Computed values

crystal, space group, method, result
ZrCu₂Zn, #194, r2SCAN, incompressibility 135 GPa
SrPbI₄, #10, r2SCAN+rVV10, mean atoms-in-molecules (AIM) basin volume for Sr 20.4 Å3; mean atoms-in-molecules (AIM) basin volume for Pb 27.0 Å3; mean atoms-in-molecules (AIM) basin volume for I 53.2 Å3
Ba3InRuIrO9, P63mc, r2SCAN, in-plane (ab) electron effective mass 23 m₀; c-axis electron effective mass 41 m₀
Au₃Sb₂Te₂, #2, r2SCAN+rVV10, real part of the dielectric constant at a wavelength of 633 nm -1.1; ε2 at 633 nm 18